First-principles data

formula	symmetry	case	theory	planar fault energy [mJ/m²]
boron nitride	F-43m	(111) ISF	LDA on r2SCAN geometries	191